Calculated properties

r²SCAN+U gives BaCo₂(PO₄)₂ in R3̄ a calculated Eg (direct) of 3.15 eV. DFT (r2SCAN) gives Sc₂Hf₅O₁₃ in P1 a calculated Eg (direct) of 4.89 eV. r²SCAN+U+rVV10 predicts that KNiCl₃ in Pm3̄m has a calculated Eg (direct) of 2.53 eV. hybrid DFT (HSE06) predicts that K₂NaAlN₂ in Ibam has a calculated Eg (direct) of 2.36 eV. r²SCAN+rVV10 gives SrCrSi₂O₆ in P1̄ a calculated Eg (direct) of 2.67 eV. Experimentally, LiBaF3 (Pm-3m) has a band gap of 9.8 eV and a density of 5.2 g/cm³. hybrid DFT (HSE06) predicts that LiBaF3 in Pm-3m has a calculated Eg (direct) of 8.73 eV and a crystallographic density Dx of 5.24 g/cm3. hybrid DFT (HSE06) gives BiHfO₃F in P4/nmm a calculated Eg (direct) of 4.95 eV, a crystallographic density Dx of 10.02 g/cm3 and an energy relative to the most stable decomposition products of 47 meV per atom. hybrid DFT (HSE06) predicts that rhodochrosite (MnCO₃) has a calculated Eg (direct) of 5.53 eV. DFT (r2SCAN) gives Bi₃O₃(OH)F₂ in P1 (non-spin-polarized) a calculated Eg (direct) of 3.65 eV. hybrid DFT (HSE06) predicts that ordered K₁.₅Na₀.₅O in Ibam has a calculated Eg (direct) of 3.14 eV and a crystallographic density Dx of 2.41 g/cm3. PBE0 gives Cs₂TlAlH₆ in Fm3̄m a calculated Eg (direct) of 3.30 eV and a crystallographic density Dx of 4.82 g/cm3. hybrid DFT (HSE06) predicts that ZnThWO6 in P-1 has a calculated Eg (direct) of 4.25 eV. hybrid DFT (HSE06) gives BrCl in Cmcm a calculated Eg (direct) of 3.10 eV. hybrid DFT (HSE06) gives BaSn₂Cl₆ in C2/m a calculated Eg (direct) of 3.88 eV and a calculated E_gap with SO coupling of 3.82 eV. hybrid DFT (HSE06) predicts that Ag(NH₃)Br in P2₁/m has a calculated Eg (direct) of 3.78 eV. When Ho2S3 (monoclinic, P21/m) is measured, the band gap is 2.58 eV. hybrid DFT (HSE06) gives Ho2S3 in R-3 (remark: 4f levels left out) a calculated Eg (direct) of 3.50 eV. r²SCAN+rVV10 gives Na₂PdSe₂ in P2₁/c a calculated Eg (direct) of 0.48 eV. DFT (r2SCAN) predicts that epsilon-FeO(OH) in Pmn21 has a calculated Eg (direct) of 1.27 eV. hybrid DFT (HSE06) gives LiScO₂ in I4₁/amd a calculated Eg (direct) of 5.78 eV. HSEsol predicts that KLiCd₃S₄ in R3m has a calculated Eg (direct) of 2.25 eV. Experiment gives GeO2 (phase not stated) a density of 4.25 g/cm³. Experiment gives GeO2 (rutile, P42/mnm) an optical gap of 5.35 eV (direct-allowed transition). hybrid DFT (HSE06) predicts that α-cristobalite GeO2 in P41212 has a calculated Eg (direct) of 5.50 eV, a crystallographic density Dx of 3.71 g/cm3 and an energy relative to the most stable decomposition products of 15 meV per atom. hybrid DFT (HSE06) gives TlAgCdSe₂ in P2₁/m a calculated Eg (direct) of 1.07 eV. hybrid DFT (HSE06) gives AcAlF6 in P4/nmm a calculated Eg (direct) of 7.52 eV. hybrid DFT (HSE06) gives RbBa2Nb3O10 in Cmcm a calculated Eg (direct) of 2.96 eV. r²SCAN+U+rVV10 predicts that AlWCl₈ in Cmcm has a calculated Eg (direct) of 1.42 eV. hybrid DFT (HSE06) gives BaAgP₇ in P1̄ a calculated Eg (direct) of 2.47 eV. Measurements on SnO (P4/nmm) find a smallest direct gap of 2.27 eV. DFT (PBE) gives SnO in R3̄ a calculated Eg (direct) of 1.82 eV. r²SCAN+rVV10 predicts that CsCrF3 in Cc has a calculated Eg (direct) of 1.53 eV. r²SCAN+U+rVV10 gives Cs₂MnI₄ in I4̄2m a calculated Eg (direct) of 3.89 eV. HSE06+D3 predicts that Tl₂CuCoFeS₄ in P4₂22 has a calculated Eg (direct) of 1.84 eV and a crystallographic density Dx of 5.93 g/cm3. hybrid DFT (HSE06) gives ordered Cs₀.₈K₀.₂F in R3̄m a calculated Eg (direct) of 7.52 eV, a crystallographic density Dx of 4.23 g/cm3 and an energy relative to the most stable decomposition products of 30 meV per atom. hybrid DFT (HSE06) predicts that Ba₂ZnO₂Te in P4/mmm has a calculated Eg (direct) of 0.94 eV.